At the r²SCAN+rVV10 level, a surface Al atom (bonded to 6 O; 0.7 Å below the adsorbate-free surface's top heavy atom) beside reacted SiMeCl3 (split into CH3Cl2Si (on Al and O) and Cl (on Al)) on pristine (0001) facet of α-phase Al2O3 (adsorption density 0.73 nm⁻²) (remark: other products may be lower) shows a shortest bond length Al-O of 1.73 Å and a longest bond length Al-O of 2.10 Å.